At the HSE06+rVV10 on r2SCAN+rVV10 geometries level, one Ti atom on free-standing monolayer 1H-MoS2 with one S vacancy in the upper face, at 4% biaxial tension (where it lands from above, in a periodic sheet of 80 atoms) shows a top filled electronic level, measured from the vacuum level on the side where the atom sits of -5.90 eV and an ε_LUMO relative to E_vac on the atom's side of -4.66 eV. At the r2SCAN+rVV10 level, one Re atom on free-standing monolayer 1T-HfS2 with one S vacancy in the upper face (where it lands from above, in a periodic sheet of 47 atoms) shows a top filled electronic level, measured from the vacuum level on the side where the atom sits of -5.65 eV and an ε_LUMO relative to E_vac on the atom's side of -4.96 eV.